Calculated properties

With TASK, we obtain for α-VIr (Cmmm) a density of states within about 0.2 eV of the Fermi energy of 0.495 states/eV per atom and a mean carrier speed at the Fermi energy of 3.250 10⁵ m/s.

Calculations on ordered W0.75Mo0.25 (Cmmm, orthorhombic) with LDA yield a density of states within about 0.2 eV of the Fermi energy of 0.513 states/eV per atom.

Calculations on TiCuAl6 (Cmmm) with PBEsol yield a density of states within about 0.2 eV of the Fermi energy of 0.678 states/eV per atom.

With MS-PBEl, we obtain for Lu4C2SbAs (P-6m2, hexagonal) a density of states within about 0.2 eV of the Fermi energy of 0.269 states/eV per atom.

Calculations on CrCuTe4 (P2/m, monoclinic) (+1.5% biaxial strain in the (100) plane) with HSE06 yield a density of states within about 0.2 eV of the Fermi energy of 0.176 states/eV per atom, a DOS spin polarization near E_F of 36.32 %, a maximum local spin moment of 3.434 Bohr magnetons, an energy difference ΔE with respect to the unstrained lattice of 2.995 meV atom⁻¹ and an avg. in-plane stress (+ = tension) of 1.172 GPa.

With r²SCAN-L, we obtain for Al4NAs3 (Amm2, orthorhombic) (+2% biaxial strain in the (010) plane) (remark: doubtful: the average over energy may be far from the value at the Fermi level itself, and can even change the other way) a density of states within about 0.2 eV of the Fermi energy of 0.100 states/eV per atom.

Calculations on W2Au3Zn (P4/mmm, tetragonal) with MS2 yield a density of states within about 0.2 eV of the Fermi energy of 0.569 states/eV per atom.

Calculations on V5RhZn2 (P-4m2, tetragonal) with LDA yield a density of states within about 0.2 eV of the Fermi energy of 1.258 states/eV per atom.

With OFR2, we obtain for TaNiGa (P-6m2, hexagonal) a density of states within about 0.2 eV of the Fermi energy of 0.748 states/eV per atom and a mean carrier speed at the Fermi energy of 2.862 10⁵ m/s.

With LDA, we obtain for Pd5Pt (P4/mmm, tetragonal) a density of states within about 0.2 eV of the Fermi energy of 2.107 states/eV per atom.

With PBEsol, we obtain for L11 PtCu (R-3m) (+1.5% biaxial strain in the (11-20) plane) a density of states within about 0.2 eV of the Fermi energy of 0.433 states/eV per atom, a mean carrier speed at the Fermi energy of 7.387 10⁵ m/s, an energy difference ΔE with respect to the unstrained lattice of 7.371 meV atom⁻¹ and an avg. in-plane stress (+ = tension) of 5.745 GPa.

Calculations on ZrTiAg2Si4 (P4mm, tetragonal) with HSE03 yield a density of states within about 0.2 eV of the Fermi energy of 0.370 states/eV per atom.